Computed values

formula & symmetry & case & method & remark & result \\
\hline
CaCuSF & P4/nmm & Cl on S's site, in the growth that favours it most & r2SCAN with HSE06 band edges & further charges may be stable & defect formation energy ΔH_D,q (q = +1, E_F = E_V) 0.45 eV; defect formation energy ΔH_D,q (q = -1, E_F = E_V) 4.85 eV \\
Cs2LiAl3F12 & R-3m, No. 166 & Al_Li center, Δμ at the growth limit of lowest defect ΔH_f & r2SCAN with HSE06 band edges & further charges may be stable & defect formation energy ΔH_D,q (q = +2, E_F = E_V) -12.99 eV; defect formation energy ΔH_D,q (q = +1, E_F = E_V) -4.28 eV; defect formation energy ΔH_D,q (q = 0, E_F = E_V) 3.54 eV \\